{"compound": "KRb2SnPbCl8", "space_group": "P-1", "method": "r²SCAN", "mean distance from Sn to its 6 nearest neighbours [Å]": 2.646}
{"compound": "Sr2Te5Se", "space_group": "Cmm2", "method": "HSE06", "calculated band gap [eV]": 1.2}
{"compound": "Ag2Cu3(100) surface", "space_group": "P4/mmm", "system": "9.8 Å film", "method": "r²SCAN", "work function [eV]": 4.1}
{"compound": "O6Sb2U", "space_group": "C2/m", "system": "2D slab, 1 layer", "method": "HSE06+D3(BJ)", "calculated band gap [eV]": 3.8}
{"compound": "LaAgO", "space_group": "P4/nmm", "system": "(100) surface, 6.0 Å film", "method": "HSE06", "ionization energy [eV]": 2.3}
{"compound": "Ba4NP7Ti4", "space_group": "I-42m", "method": "MACE-MPA-0 (machine-learned potential)", "transverse speed of sound in a polycrystal [km/s]": 2.059, "elastic Debye temperature [K]": 237.5}
{"compound": "Ag3Ba2GaIn4", "space_group": "C222", "system": "Pb substituting for In (Pb(In)) (site 3 of 3), 1 in 12", "method": "LDA", "remark": "doubtful: it includes the strain energy of another functional's geometry", "substitution energy [eV]": 0.1}
{"compound": "CoSe2Ti3Zr3", "space_group": "P-62m", "system": "Cl substituting for Se (Cl(Se)), 25% Cl", "method": "PBEsol+DMFT", "largest lasting moment of a d shell in the paramagnet [μB]": 0.162, "largest instantaneous moment of a d shell [μB]": 1.633}
{"compound": "Nb2Rh9Sc", "space_group": "P4/mmm", "method": "BEEF-vdW", "density of states within about 0.4 eV of the Fermi level [states/eV per atom]": 0.837}
{"compound": "Ni3O6Tl(010) surface", "space_group": "C2/m", "system": "4.2 Å film", "method": "PBEsol", "work function [eV]": 5.8}
{"compound": "Al3In2RhY3", "space_group": "P-62m", "method": "PBEsol", "formation energy [eV per atom]": -0.7}
{"compound": "LaSnZn", "space_group": "P6_3/mmc", "method": "HSE06", "density of states within about 0.4 eV of the Fermi level [states/eV per atom]": 0.181}
{"compound": "InO4V-V", "system": "Pb substituting for In (Pb(In)), 1 in 4", "method": "TM", "remark": "doubtful: it includes the strain energy of another functional's geometry", "substitution energy [eV]": 2.0}
{"compound": "F4Zr", "system": "neutral Zr vacancy (V(Zr)) in a sheet, 40-atom cell, Zr-rich", "method": "PBEsol", "formation energy [eV]": 21.7}
{"compound": "Co2Pt", "space_group": "Pnma", "system": "neutral Pt vacancy, 24-atom cell, Co-rich", "method": "r²SCAN", "formation energy [eV]": 1.7}
{"compound": "ordered Sc0.5Al0.5N", "space_group": "P2/m", "system": "Cd substituting for Al (Cd(Al)) (site 2 of 2), 1 in 6", "method": "TASK", "net spin moment of the cell [μB]": 0.930, "largest spin moment on one atom [μB]": 0.134}
{"compound": "AlInSc(11-20) surface", "space_group": "P-6m2", "system": "7.0 Å film", "method": "WC", "remark": "doubtful: it includes the strain energy of another functional's geometry", "surface energy [J/m²]": 1.1}
{"compound": "K3Na3Nb8O35P5", "space_group": "R32", "system": "N substituting for O (N(O)) (site 6 of 7), 1 in 35", "method": "PBEsol", "density of states within about 0.4 eV of the Fermi level [states/eV per atom]": 0.000}
{"compound": "NSnY2", "space_group": "R-3m", "method": "MACE-MPA-0 (machine-learned potential)", "elastic constant C44 [GPa]": 43.98, "Poisson's ratio (Hill average)": 0.249, "longitudinal speed of sound in a polycrystal [km/s]": 4.691, "transverse speed of sound in a polycrystal [km/s]": 2.711, "elastic Debye temperature [K]": 324.7}
{"compound": "Co3VZr2", "space_group": "P6_3/mmc", "method": "AM05", "density of states within about 0.4 eV of the Fermi level [states/eV per atom]": 1.125}
{"compound": "MoNb5Ti2(100) surface", "space_group": "I4/mmm", "system": "6.8 Å film", "method": "HSE06", "calculated band gap [eV]": 0.0}
{"compound": "Co2MnTa", "space_group": "Fm-3m", "method": "LDA", "density of states within about 0.4 eV of the Fermi level [states/eV per atom]": 1.024, "spin polarisation near the Fermi level [%]": -8.42, "largest spin moment on one atom [μB]": 3.175}
{"compound": "In5GaSe6", "space_group": "P3m1", "system": "Pb substituting for In (site 2 of 5), 1 in 20", "method": "rVV10", "remark": "doubtful: the moment doesn't fit the electron count, so bands are partly filled on this k-mesh", "net spin moment of the cell [μB]": 0.561, "largest spin moment on one atom [μB]": 0.074}
{"compound": "ordered Ga0.25Al0.75N", "space_group": "I-42m", "system": "C substituting for N (C(N)), 1 in 20", "method": "MGGAC", "net spin moment of the cell [μB]": 0.996, "largest spin moment on one atom [μB]": 0.330}
{"compound": "Cu2GeTe3", "space_group": "P1", "system": "neutral Ge vacancy (site 1 of 4), 24-atom cell, from the pure elements", "method": "r²SCAN", "formation energy [eV]": 0.7}
{"compound": "LiInSi2O6", "space_group": "C2/c", "system": "(001) surface, 5.1 Å film", "method": "mBEEF", "remark": "doubtful: it includes the strain energy of another functional's geometry", "surface energy [J/m²]": 1.3}
{"compound": "ZnGaBi", "space_group": "F-43m", "system": "(110) surface, 13.9 Å film", "method": "HISS+SOC", "remark": "doubtful", "work function [eV]": 4.0}
{"compound": "NbPd8", "system": "(100) surface slab, about 8 Å thick ({110} on the underlying cubic axes)", "method": "PBEsol", "density of states within about 0.2 eV of the Fermi level [states/eV per atom]": 1.103}
{"compound": "Nb9Ta2", "space_group": "C2/m", "method": "HSE06", "density of states within about 0.4 eV of the Fermi level [states/eV per atom]": 1.187}
{"compound": "Hf2Te6Ti", "space_group": "P-3m1", "system": "Se substituting for Te (Se(Te)) (site 1 of 3), 1 in 24", "method": "HSE06+D3(BJ)", "substitution energy [eV]": -0.8}
{"compound": "AsKLi2", "space_group": "R-3m", "system": "S substituting for As (S(As)), 1 in 16", "method": "LDA", "remark": "doubtful: it includes the strain energy of another functional's geometry", "substitution energy [eV]": -0.9}
{"compound": "Hf2N5VZr2", "space_group": "C2/m", "method": "PBEsol+DMFT", "largest lasting moment of a d shell in the paramagnet [μB]": 1.487, "largest instantaneous moment of a d shell [μB]": 2.193, "mass enhancement of the quasiparticles": 2.889}